Computed values

When BaAg2Se2 in I4/mmm, no. 139 is calculated with r2SCAN+rVV10, the slope of Eg versus pressure is 36.3 meV/GPa, the calculated ∂Eg/∂(ln V) is -2.05 eV, the calculated direct-gap volume deformation potential aV is -2.54 eV and the bulk modulus under hydrostatic loading is 56.5 GPa. When Cu2MgSe2 in P21, no. 4 is calculated with HSE, the calculated minimum vertical gap between the valence and conduction bands is 1.25 eV and the calculated energy gap including spin-orbit interaction is 1.15 eV.